Computed values

vdW-DF-cx run on hexagonal LaAuSi (space group P6₃/mmc) finished: DOS near E_F (about ±0.4 eV) = 0.593 states/eV per atom
HSE run on monoclinic TiNi₃Si₄ (space group Pm), neutral Ni_{Ti}, 32-site supercell finished: DOS near E_F (about ±0.4 eV) = 0.332 states/eV per atom
vdW-DF-cx run on tetragonal Sr₂MgPt₄Ga₃ (space group P4̄m2), neutral Pt_{Ga} (8-fold site), 40-site supercell finished: DOS near E_F (about ±0.4 eV) = 0.452 states/eV per atom
r²SCAN run on tetragonal SrMg₄Ge₃ (space group P4/mmm), neutral Va_{Ge} (5-fold site), 32-site supercell (remark: doubtful: the average over energy may be far from the value at the Fermi level itself, and can even change the other way) finished: DOS near E_F (about ±0.4 eV) = 0.151 states/eV per atom
LDA run on Zr2Pd9Zn (space group P4/mmm), Sc substituting for Zr, 1 in 4 finished: DOS near E_F (about ±0.4 eV) = 0.573 states/eV per atom
r2SCAN+rVV10 run on monoclinic TaW₃S₃Se₅ (space group Cm) finished: DOS near E_F (about ±0.4 eV) = 0.284 states/eV per atom
HSE run on SrAg3Ga2 (space group P-1), neutral Ga-on-Sr antisite, 24-atom cell finished: DOS near E_F (about ±0.4 eV) = 0.366 states/eV per atom
GGA-PBEsol run on AlB2-type ZrB₂, Fe_{Zr}, 1 out of 8 finished: DOS near E_F (about ±0.4 eV) = 0.193 states/eV per atom, spin polarisation near the Fermi level = -6.80 %, total spin moment m_s of the cell = 2.828 μ_B, largest single-site spin moment (m_max) = 2.559 μ_B
HSE run on tetragonal ThFe₂Ge₂ (space group I4/mmm), In_{Ge}, 1 out of 10 finished: DOS near E_F (about ±0.4 eV) = 0.398 states/eV per atom
rev-vdW-DF2 run on tetragonal SrMg₆Al₂ (space group P4/mmm), K_{Sr}, 1 out of 4 finished: DOS near E_F (about ±0.4 eV) = 0.424 states/eV per atom
GGA-PBEsol run on triclinic Ti₈Ru₅Ir (space group P1) (remark: doubtful: the average over energy may be far from the value at the Fermi level itself, and can even change the other way) finished: DOS near E_F (about ±0.4 eV) = 0.654 states/eV per atom
optB88-vdW run on Ag2ZnAlTe4 (space group C2) finished: DOS near E_F (about ±0.4 eV) = 0.522 states/eV per atom
GGA-PBEsol run on rhombohedral Ca₃LaNi₈ (space group R3m) finished: DOS near E_F (about ±0.4 eV) = 0.772 states/eV per atom
HSE run on monoclinic Y₆PtTe₃S₂ (space group C2/m), Br_{Te} (site 1 of 2), 1 out of 12 finished: DOS near E_F (about ±0.4 eV) = 0.321 states/eV per atom
vdW-DF run on tetragonal BaIr₂B₂ (space group I4/mmm), C_{B}, 1 out of 10 finished: DOS near E_F (about ±0.4 eV) = 0.289 states/eV per atom
HSE run on ZrCd (space group P4/nmm), neutral Cd-on-Zr antisite, 36-atom cell finished: DOS near E_F (about ±0.4 eV) = 0.553 states/eV per atom
HISS run on rhombohedral SrPd₂Bi (space group R3̄m) (remark: doubtful) finished: DOS near E_F (about ±0.4 eV) = 0.343 states/eV per atom
vdW-DF2 run on monoclinic ZrTiVSe₆ (space group Cm) finished: DOS near E_F (about ±0.4 eV) = 0.503 states/eV per atom, spin polarisation near the Fermi level = 60.91 %, largest single-site spin moment (m_max) = 1.258 μ_B, mixing energy relative to Ti₂VSe₆ and Zr₂VSe₆ in the C2/m structure = 6.455 meV atom⁻¹
r²SCAN run on tetragonal MnFe₂Ni₃ (space group P4/nmm) (remark: doubtful: it relaxed to a cell whose proportions differ from the given one's by over 8%) finished: DOS near E_F (about ±0.4 eV) = 0.647 states/eV per atom, spin polarisation near the Fermi level = -55.49 %, largest single-site spin moment (m_max) = 3.653 μ_B
HSE run on hexagonal Zr₂MoB₆ (space group P6/mmm), neutral Va_{Zr}, 27-site supercell finished: DOS near E_F (about ±0.4 eV) = 0.221 states/eV per atom
HLE17 run on orthorhombic ordered Ta₀.₇₅Nb₀.₂₅W (space group Pmmm), Sc_{Ta} (site 1 of 2), with 16.7% scandium finished: DOS near E_F (about ±0.4 eV) = 0.915 states/eV per atom
r²SCAN run on cubic CaAu₂In (space group Fm3̄m), neutral Au_{In}, 32-site supercell finished: DOS near E_F (about ±0.4 eV) = 0.343 states/eV per atom
r2SCAN+SOC run on tetragonal Ag₁₅In₄Bi (space group P4/mmm), neutral Va_{In} (site 1 of 2), 40-site supercell finished: DOS near E_F (about ±0.4 eV) = 0.296 states/eV per atom
r2SCAN+rVV10 run on hexagonal MgZrNi (space group P6̄2m) finished: DOS near E_F (about ±0.4 eV) = 0.806 states/eV per atom